Simulation summary

Crystal, Symmetry, Functional, Result
YPd5As, P4/mmm, r2SCAN, real permittivity ε′ at 633 nm -1.1; ε_2 at 633 nm 30
Mn4AuZnN2, Amm2, r2SCAN, avg. Bader vol. (Mn) 10.4 Å³; avg. Bader vol. (Au) 20.2 Å³; avg. Bader vol. (Zn) 16.4 Å³; avg. Bader vol. (N) 10.3 Å³